Calculated properties

Nb5Co4Ru2Pt in Imm2 by OFR2 (remark: doubtful: it includes the strain energy of another functional's geometry) -> mixing energy relative to Nb5Ru6Pt and Nb5Co6Pt in the Immm structure -7.776 meV/atom